NH₂/NH-terminated amorphous Si₃N₄ (4.3 NH₂/nm², 4.3 NH/nm²), tetrakis(dimethylamido)hafnium adsorbed on a full inhibitor layer of acetic acid (bound by AcOH + NH2* → C2H3O2* + NH3; 4.3 per nm²), 1.16 nm² periodic slab model
functional: r2SCAN+rVV10
remark: one patch of a glass that a learned potential made; the slab has a lower form
shortest distance from the molecule's Hf to an inhibitor's C: 3.76 Å
height of the precursor's Hf above the undisturbed layer's top heavy atom: 2.0 Å
net Bader charge of the adsorbed molecule: 0.03 e